- Cl3HgRb in Pm-3m, cubic: r2SCAN bulk modulus 34 GPa
- TlP in F-43m: r2SCAN mass density 7.08 g cm⁻³, E_coh 2.59 eV per atom, D(EF) 0.006 per eV per atom
- Au4PmZn2 in I4/mmm, tetragonal: r2SCAN (remark: 4f moments left out) magnetic moment per atom 0.0 Bohr magnetons per atom
- MgFe2Cr3O8 in R-3m: r2SCAN cell volume per atom 10 Å^3/atom
- Co2GaGeRh4 in R-3m, rhombohedral: PBE maximum on-site magnetic moment 1.87 μ_B, saturation magnetic polarisation Js 0.59 T, absolute DOS spin polarization at EF 76 %, energy change from FM to the most stable non-FM ordering 87 meV per magnetic atom
- B4CeRu6 in P-6, hexagonal: r2SCAN formation energy -0.2 eV per atom
- CaHf(BO3)2 in R-3: PBE cell volume per atom 12 Å^3/atom
- CoNbF6 in P-1: r2SCAN+U calculated lowest direct bandgap 0.81 eV
- Br3RbSr in Pnma, orthorhombic: r2SCAN+rVV10 formation energy -2.2 eV per atom
- AlPS4 (aluminum thiophosphate) in I-4, tetragonal: r2SCAN+rVV10 formation energy -0.7 eV per atom
- F2KNa in Fd-3m, cubic: PBEsol calculated lowest direct bandgap 6.10 eV
- CoCu2O4 in P-1, triclinic: r2SCANh maximum on-site magnetic moment 0.67 μ_B, saturation magnetic polarisation Js 0.00 T, energy change from FM to the most stable non-FM ordering -10 meV per magnetic atom